Computed values

[DFT-PBEsol] W3S5Te, sheet, +0.75% biaxial strain in its plane (remark: doubtful): ionization potential = 5.2 eV
[PET-MAD-S 1.6 (machine-learned potential)] ordered Na2S0.5Se0.5 (space group P4/mmm, no. 123), under biaxial strain of -1% in the (001) plane (remark: without LO-TO splitting): highest zone-center phonon = 241 cm-1
[PBE0@PBE] Pb2CdI6 (space group P3m1): calculated smallest direct gap = 3.496 eV
[CHGNet 0.3.0 (machine-learned potential)] ordered LiTa0.5Nb0.5O3 (space group R-3, no. 148), at 6 gigapascals: volume = 11 Å³/atom
[PBE+rVV10L] Al3Si6N11 (space group P4bm, no. 100) (remark: doubtful: it includes the strain energy of another functional's geometry): formation energy = -0.8 eV/atom
[DFT-PBE] CrV2CSi (space group Cmcm, no. 63): largest spin moment on one atom = 0.920 μB
[DFT (LDA)] Na2CdSe2O6 (space group R-3m, no. 166): lowest optical phonon at the zone centre (negative if imaginary) = -140.7 cm⁻¹, mean electronic relative permittivity = 3.333, long-wavelength refractive index (mean over directions) = 1.826, birefringence (extraordinary less ordinary index) = -0.221
[DFT-PBE] HfC (space group P63mc): volume = 15 Å³/atom
[DFT-PBEsol] Ag (metallic silver) (space group Fm-3m, no. 225): mean Fermi velocity = 14.14 10⁵ m/s
[PBE+U] Ba2PbTi3O9 (space group Cmm2, no. 35) (remark: doubtful: this method may have relaxed the cell to another structure than the given one): calculated smallest direct gap = 2.347 eV
[DFT-PBE] ZrNbCl6 (space group Fm-3m, no. 225): bulk modulus = 56 GPa
[optB88-vdW] ordered Hf0.5Zr0.5S2, ultrathin sheet, in-plane uniaxial ε = +2%, ⊥ shortest lattice translation: hole mass (harmonic mean over directions) = 0.257 m_e, energy relative to the unstrained cell = 3.805 meV/atom, uniaxial stress, positive in tension = 1.576 N/m